With PET-OMAD-S (machine-learned potential), we obtain for Zr6MoRh in I4/mmm (remark: without LO-TO splitting) a maximum zone-center phonon frequency (no LO-TO splitting) of 193 cm-1.